Computed values

We ran rev-vdW-DF2 on the reaction Ir(hfac)(CO)2* + O* → Ir(CO)2* + CF3C(O)2CHC(CF3)O* on Ir(211) precovered with 5.5 O per nm² (1.82 nm² cell, hfac: hexafluoroacetylacetonate) (remark: the barrier may be too high, as the path starts above the reactants' lowest state; the layer rearranges into a higher form than its reference, and a lower one may exist; the search may have missed a lower arrangement of the layer; the barrier may be too low, as DFT didn't follow the whole path; DFT didn't follow the whole path) and found that its breaking Ir-O bond distance at the TS is 2.20 angstrom, its forming C-O bond distance at the TS is 2.05 angstrom, its magnitude of the imaginary frequency at the transition state in the rigid-slab approximation is 261 cm-1, its Q$_{ads}$^TS (Bader, net) is -0.96 e and its zero-point vibrational energy correction to the forward reaction barrier is -0.03 eV.